{"compound": "ordered Nb₁.₅Ta₁.₅Al", "space_group": "R32", "method": "PET-OMAD-S (machine-learned potential)", "bulk modulus B0 [GPa]": 154}